Computed values

* orthorhombic molybdenum diphosphide (MoP₂) (space group Cmc2₁), +2% (100) biaxial strain: vdW-DF3-opt1 DOS within ~0.2 eV of E_F 0.166 states/eV per atom, E_strain 13.95 meV per atom, direction-averaged in-plane stress σ_ip (positive for tension) 7.398 GPa